crystal & case & functional & remark & energy relative to the adsorbed state N* [eV] \\
\hline
interstitial nitrogen just below the aluminum-terminated (110) surface of Al3Ta & the most weakly bound atom of an adsorbed layer of 4.3 N atoms/nm² (3 per cell), with the others left on the surface, most stable site 2.15 to 5 Å deep & rev-vdW-DF2 & this method missed its lab check on pure metals & 1.06 \\